First-principles data

## wurtzite GaN [P63mc], Mn on Ga's site next to Zn on Ga's site, charge +1, spin 1, about Cs symmetry, nucleus: Ga with 4 N at 1.90 to 2.04 Å, 3.22 Å from the atom with the most spin, mean of 2 alike
r²SCAN on HSE06 geometries results
⁶⁹Ga quadrupolar coupling constant CQ: 26.9 MHz
net spin within the atom's Voronoi cell: 0.009 electrons

## beta-Ga2O3 [C2/m], K on Ga's site, charge +1, spin 3/2, on the Ga site with 4 O at a mean 1.84 Å, about C1 symmetry, nucleus: Ga with 6 O at 1.88 to 2.11 Å, 5.07 Å from the atom with the most spin
hybrid DFT (HSE06) results
remark: a lower, rearranged state exists
⁶⁹Ga quadrupolar coupling constant CQ: -23.4 MHz
asymmetry of the EFG tensor: 0.82
net spin within the atom's Voronoi cell: -0.010 electrons
s contribution to the site's PAW-sphere spin magnetisation: -0.006 electrons
atomic p spin population ρp (PAW sphere): -0.010 electrons